DFT results

Co3Si (P63/mmc, hexagonal), point defect Mo_Co, 1 of 18 replaced
functional: GGA-PBEsol
density of states N(E) averaged over approximately EF ± 0.4 eV: 1.238 states/eV per atom

inverse perovskite Sr3GeO (Pnma, orthorhombic)
functional: LAK
theoretical VBM–CBM gap: 0.67 eV

MgRuAs (P-62m), (10-10) surface, 5.8 Å film
functional: r²SCAN
density of states N(E) averaged over approximately EF ± 0.2 eV: 0.673 states/eV per atom

Hf5Si3 (P63/mcm, hexagonal), point defect Bi_Si, 1 of 12 replaced
functional: r²SCAN
substitution energy: 2.21 eV

CrIr2 (P-62m)
functional: GGA-PBEsol
atomic volume: 13.2 Å3/atom

Cu4Y3Si4 (Immm, orthorhombic)
functional: r²SCAN
density of states N(E) averaged over approximately EF ± 0.4 eV: 0.221 states/eV per atom

Al2GaInN4 (P-42c, tetragonal), point defect Mg_In, 1 of 4 replaced
functional: PBE0
theoretical gap between the highest occupied and lowest unoccupied levels: 0.000 eV
total spin moment per cell: 1 μB
max. atomic spin moment ms: 0.215 μB

GaZr2Y(110) surface (Cmcm, orthorhombic), 4.2 Å slab
functional: DFT-LDA
work function Φ: 3.28 eV

Mg2FeGa3 (P63/mmc), neutral Mg-on-Fe antisite, 36-atom cell, from the pure elements
functional: HSE
remark: doubtful: it includes the strain energy of another functional's geometry
defect formation energy: 0.52 eV

Zn2MgSrSi2 (C2/m, monoclinic)
functional: HSE
theoretical VBM–CBM gap: 0.00 eV

Sc10Ge3Te3 (P-62m), Zr substituting for Sc (next to 3 Ge, 10 Sc and 2 Te), 1 in 20
functional: GGA-PBEsol
density of states N(E) averaged over approximately EF ± 0.4 eV: 0.770 states/eV per atom

In3Pt2La3(10-10) surface (P-62m, hexagonal), 6.7 Å slab
functional: optPBE-vdW
remark: doubtful: it includes the strain energy of another functional's geometry
γ_surf: 1.14 J/m^2

MgZnSiO4 (Cm), B substituting for Si (site 1 of 2), 1 in 4
functional: AM05
total spin moment per cell: 1 μB
max. atomic spin moment ms: 0.318 μB

Nb5Pt4Cu (P4/mmm)
functional: GGA-PBEsol
remark: without LO-TO splitting
highest phonon wavenumber at q = 0 (without LO–TO splitting): 245 cm-1

Al3Pt2 (P-3m1, trigonal), vanadium atom occupying a platinum lattice site, 1 of 18 replaced
functional: r²SCAN
density of states N(E) averaged over approximately EF ± 0.4 eV: 0.216 states/eV per atom
spin polarisation near the Fermi level: 7.21 %
total spin moment per cell: 3.82 μB
max. atomic spin moment ms: 2.645 μB

Ni5CoRh4(110) surface (C2/m, monoclinic), 10.5 Å slab
functional: HSEsol
max. atomic spin moment ms: 2.343 μB

Bi2SrO6 (P-31m, trigonal), point defect Ru_Bi, dopant: Ru, 25%
functional: DFT-LDA
remark: doubtful: the moment doesn't fit the electron count, so bands are partly filled on this k-mesh
total spin moment per cell: 1.75 μB
max. atomic spin moment ms: 1.004 μB

alpha-SrSiO3 (C2/c, monoclinic)
functional: HSE
heat of formation: -3.13 eV atom⁻¹
lab value: formation enthalpy -1601 kJ/mol, or -3.319 eV/atom (298 K)

CoTlF6 (R-3, rhombohedral), point defect Sc_Co, 1 of 4 replaced
functional: PBEsol+DMFT
largest lasting magnetic moment of any d shell in the paramagnetic regime: 3.808 μB
largest instantaneous d-electron local moment: 3.831 μB

YB6 (Pm-3m, cubic), point defect Re_Y, 1 of 8 replaced
functional: vdW-DF3-opt2
density of states N(E) averaged over approximately EF ± 0.4 eV: 0.132 states/eV per atom

CuLi3Cl4(11-20) surface (R3m, rhombohedral), 7.6 Å slab
functional: HLE16
theoretical VBM–CBM gap: 4.63 eV

SiO2 (Ibam, orthorhombic), point defect H_O (site 1 of 2), 1 of 36 replaced
functional: PBEsol+D3(BJ)
total spin moment per cell: 1 μB
max. atomic spin moment ms: 0.268 μB

Mn23C6 (Fm-3m, cubic), point defect Cu_Mn (12-fold site), 1 of 23 replaced
functional: optPBE-vdW
remark: doubtful
density of states N(E) averaged over approximately EF ± 0.4 eV: 1.032 states/eV per atom
spin polarisation near the Fermi level: 6.44 %
total spin moment per cell: 12.31 μB
max. atomic spin moment ms: 2.403 μB

Nb3WCN3 (P3m1), (11-20) surface, 7.3 Å film
functional: HSE12s
density of states N(E) averaged over approximately EF ± 0.2 eV: 0.424 states/eV per atom